- BaPbZr2O6 (Pmm2): LDA (remark: doubtful: it includes the strain energy of another functional's geometry) energy of formation -3.2 eV/atom
- In6TeSe2S3 (Cm, monoclinic): LDA (remark: doubtful: it includes the strain energy of another functional's geometry) energy of formation -0.5 eV/atom
- ScBN2 (Pmm2): rev-vdW-DF2 energy of formation -0.9 eV/atom
- NbW2MoSe8 (Pmm2, orthorhombic): PBE (remark: doubtful: it includes the strain energy of another functional's geometry) energy of formation -0.6 eV/atom
- Zn2Hg6SeSTe6 (R3m, rhombohedral): LDA (remark: doubtful: it includes the strain energy of another functional's geometry) energy of formation -0.2 eV/atom
- Ti2MoN3 (Immm, orthorhombic): AM05 energy of formation -1.6 eV/atom
- Ba2CeMoS6 (P4/mmm, tetragonal): PBEsol energy of formation -1.4 eV/atom
- Sm8FeCd3 (P63mc, hexagonal): PBE energy of formation -0.2 eV/atom